Calculated properties

Task: estimate the r2SCAN+rVV10 result for monoclinic (P21/c) ZrO2 with Si on 6.25% of the cation sites (clamped to the polar phase's (111) plane at -2% biaxial strain, in its own lowest orientation, one quasi-random Zr30Si2O64 cell) (remark: the monoclinic phase is strongly distorted).
Answer: mean BEC of Si 3.92 e, mean BEC of Zr 5.31 e and mean BEC of O -2.61 e

Task: estimate the r2SCAN+rVV10 result for Si-alloyed polar Pca2₁ HfO2 with Si on 6.25% of cation sites ((001)-oriented film at +1% biaxial strain, single Hf30Si2O64 special quasirandom structure) (remark: the polar phase is strongly distorted).
Answer: mean BEC of Si 4.21 e, mean BEC of Hf 5.18 e and mean BEC of O -2.56 e